- CsTlCu2Cl4 in I222: PET-OMAD-S+D3(BJ) (machine-learned potential) (remark: doubtful: it relaxed to a cell whose proportions differ from the given one's by over 8%) bulk modulus 17 GPa
- CsGaCl3 in P-1, (010) surface, 6.6 Å film: PBEsol+D3(BJ) electron affinity 2.0 eV
- Ag7Al in C2/m, neutral Al-on-Ag antisite (next to 12 Ag), supercell size: 32 atoms, chemical potential limit: Ag-rich: GGA-PBEsol (remark: doubtful) defect formation energy -0.1 eV
- Zr3V2Ge3 in P63/mcm: r2SCAN meta-GGA lattice constant a 7.775 Å, lattice constant c 5.253 Å
- MnCu2Ni in P4/mmm: BEEF-vdW density of states within about 0.4 eV of the Fermi level 0.489 states/eV per atom, spin polarisation near the Fermi level -41.41 %, largest spin moment on one atom 3.751 μB
- LaO2 in C2/m, (010) surface, 6.1 Å slab: HSE06 hybrid DFT ionization energy 4.3 eV
- Ni3Al2 in Fdd2, Pd substituting for Ni (site 1 of 2), 1 in 18: DFT-LDA (remark: doubtful: it includes the strain energy of another functional's geometry) substitution energy -0.2 eV
- BaSrSbI in R3m, (11-20) surface, 7.3 Å slab: HSE06 hybrid DFT ionization energy 3.6 eV
- Ti3RuPd4 in P4/mmm, (110) surface, 9.0 Å slab: HSE06 hybrid DFT density of states within about 0.2 eV of the Fermi level 0.501 states/eV per atom
- LaAl3Si in I4mm, In dopant on an Al site (5-fold site), substituted fraction x = 1/15: vdW-DF3-opt2 (remark: doubtful: it includes the strain energy of another functional's geometry) substitution energy 0.5 eV
- KCN6O2 in P-1: HSE06 hybrid DFT calculated band gap 4.4 eV
- Y6RuSb2 in P-62m, (10-10) surface, 14.1 Å film: HSE06 hybrid DFT calculated band gap 0.0 eV
- CsTlIn2I4 in P2/m: HSE06 hybrid DFT calculated widest gap near the Fermi level 2.430 eV, calculated gap between filled and empty levels 2.430 eV
- ordered Mg0.75Cd0.25TiN2 in P1: GGA-PBEsol (remark: doubtful: the cell and its end members may not have kept one structure) energy of mixing from CdTiN2 and MgTiN2 in the Pna21 structure 38.71 meV/atom
- CsMo3Te3 in P63/m, (0001) surface, 11.4 Å film: r2SCAN meta-GGA mean distance to the nearest neighbour 2.859 Å, distance between the film's outermost nuclei 9.505 Å, shortest distance between two atoms 2.458 Å
- AsS2 in C2, 2D sheet, layer number N = 1: mTASK calculated smallest direct gap 3.631 eV
- TaAgPdCu in P4/nmm: GGA-PBEsol volume 15 Å³/atom
- MoPt3 in I4/mmm, (100) surface, 7.7 Å slab: BLYP (remark: doubtful: it includes the strain energy of another functional's geometry) surface energy 1.4 J/m2
- MgCdS2 in Pna21, (100) surface, 3.5 Å film: MS-PBEl electron affinity 2.8 eV
- ZrNi2Si2 in P4/nmm: OFR2 (remark: doubtful: it includes the strain energy of another functional's geometry) energy of formation -0.8 eV/atom
- Mg5Y in P4/mmm, (101) surface, 16.7 Å film: r2SCAN+D3(BJ) work function 3.6 eV
- Ru3CoRh2Al6 in Cmmm, Ir dopant on a Co site, substituted fraction x = 1/4: MACE-MPA-0 (machine-learned potential) substitution energy -1.0 eV
- Cs2CeI6 in Fm-3m: PBEsol+D3 (remark: doubtful: it includes the strain energy of another functional's geometry) energy of formation -1.8 eV/atom
- YSc2Hf3Ir6 in Immm: r2SCAN meta-GGA energy of formation -1.0 eV/atom
- Ti5V3Cr16 in P-43m: GGA-PBEsol volume 13 Å³/atom
- BaSr3Pd in Cmc21: HSE06 hybrid DFT calculated band gap 0.0 eV
- SrY2Sn9 in P4/mmm, neutral Sn vacancy (site 4 of 4), 24-atom cell, from the pure elements: optB88-vdW (remark: doubtful: it includes the strain energy of another functional's geometry) defect formation energy 0.8 eV
- TaIr2Ga in I4/mmm: r2SCAN-L density of states within about 0.2 eV of the Fermi level 0.245 states/eV per atom, mean Fermi velocity 3.993 10⁵ m/s
- Sr3ScTa2O9 in P-3m1, neutral Sc-on-Sr antisite (site 1 of 2), 30-atom host supercell, chemical potentials taken from the elemental phases: BEEF-vdW (remark: doubtful: it includes the strain energy of another functional's geometry) defect formation energy 3.1 eV
- D0c Pt3Al, Co dopant on an Al site, substituted fraction x = 1/8: r2SCAN meta-GGA substitution energy 2.9 eV
- ordered PtS0.4Se0.6Te in P3m1, neutral vacancy on the Se sublattice (site 2 of 3), 60-atom simulation cell: MS-PBEl density of states within about 0.4 eV of the Fermi level 0.317 states/eV per atom
- TlTaSe3 in Pnma, (001) surface, 7.4 Å slab: HISS calculated band gap 1.2 eV